DFT results

Compound	Space group	Theory	V/N [Å³ per atom]
Cd2 Ga1 Li1 Mg4	I4/mcm	r2SCAN meta-GGA	20.3
Al2 O1 Y6	Fm-3m	DFT (PBEsol)	23.5
Cl1 Hf1 K2 Te2	P-3m1	r²SCAN+rVV10	30.2
S4 Sn3 Sr1	R3	r²SCAN+rVV10	26.4